[RPBE] TiAl (P4/mmm), L10 structure, in biaxial tension in (001), equal strains in the plane, free along its normal (remark: past the first instability in r2SCAN): mean in-plane true stress (at 8% biaxial strain) = 8.36 GPa, mean in-plane true stress (at 9% biaxial strain) = 8.47 GPa, mean in-plane true stress (at 9.5% biaxial strain) = 8.31 GPa, mean in-plane true stress (at 10% biaxial strain) = 7.92 GPa
[HSE] monoclinic HfO2 (P2_1/c), H–Ca defect pair (H_{i}–Ca_{Hf}), charge 0, spin 1/2, about C1 symmetry, nucleus: Hf with 7 O at 2.04 to 2.24 Å, 3.45 Å from the atom with the most spin, mean of 2 alike (remark: this charge is never the stable one; the isotropic part lacks core polarization): isotropic ¹⁷⁷Hf hyperfine coupling a = -7.94 MHz, axial ¹⁷⁷Hf hyperfine coupling b (A∥ = a + 2b) = 0.40 MHz
[transition-state theory with Eckart tunneling on PBE0-D3(BJ)//ωB97X-D3(BJ)] the gas-phase protolysis MoH2(EtCp)2 + HCOOH → MoH2(EtCp)(HCOO) + EtCpH, EtCpH: 1-ethylcyclopentadiene (remark: the same calculation in ωB97M-V missed its lab check on rates): log10 of the rate constant in cm³ molecule⁻¹ s⁻¹ (100 °C, high-pressure limit) = -33.5, log10 of the rate constant in cm³ molecule⁻¹ s⁻¹ (200 °C, high-pressure limit) = -29.7, log10 of the rate constant in cm³ molecule⁻¹ s⁻¹ (300 °C, high-pressure limit) = -27.1, log10 of the rate constant in cm³ molecule⁻¹ s⁻¹ (400 °C, high-pressure limit) = -25.3
[rev-vdW-DF2] the reaction Cu(C2H5)* → Cu(C2H4)* + H* on Al/Cu-terminated θ-CuAl2(101) (remark: this method missed its lab check): activation barrier from the adsorbed reactant = 1.08 eV
[PBEsol on HSE06 geometries] w-AlN, Li–Li defect pair (Li_{Al}–Li_{Al}), defect charge -1, electron spin 1/2, point symmetry ~C1 (remark: the ground state is unsure): net spin on all the Al atoms = 0.06 electrons, net spin on all the Li atoms = 0.06 electrons, net spin on all the N atoms = 0.88 electrons
[HISS] W on Zn's site with added H near the interface of amorphous Al2O3 on amorphous InGaZn4O7, 0.0 Å into the amorphous Al2O3 from interface 1 (remark: one site in one model; the passivant doesn't stay bonded at the defect; its depth differs with its charge; the same calculation in HSE06 missed its lab check): transition level above valence band of amorphous InGaZn4O7 (+5/+4) = 2.10 eV, transition level above valence band of amorphous InGaZn4O7 (+4/+3) = 2.39 eV
[r2SCAN+rVV10//rev-vdW-DF2] reaction Ru(PhEt)(chd)* → Ru(PhEt)* + chd* on Ru(10-11), PhEt: ethylbenzene, chd: 1,3-cyclohexadiene (remark: this method puts whole depositions too far uphill; an adsorbed state has a lower form, perhaps behind a barrier): reaction energy (each species adsorbed separately) = -3.22 eV
[r²SCAN] amorphous gallium zinc oxide with an atomic Ga:Zn ratio of 1:1, O atom (bonded to 3 Zn; 3.25 Å from the defect) at an O vacancy holding one H (charge -1; as H on metal; the missing O was bonded to 1 Ga and 2 Zn; nearest metals Ga at 1.7 Å, Zn at 2.0 Å, Zn at 2.3 Å, Zn at 2.8 Å and Ga at 3.6 Å) (remark: not checked against measurements; a learned potential made the glass; it may ionize in a larger cell; metals trap two of the electrons; without the cell's charged background, about 0.2 eV higher per unit of positive charge; with the core hole its sign may differ): initial-state O 1s binding-energy shift (relative to its element's mean in the defect-free film) = -0.30 eV, initial-state O 1s binding-energy shift (relative to the same atom without the defect) = 0.50 eV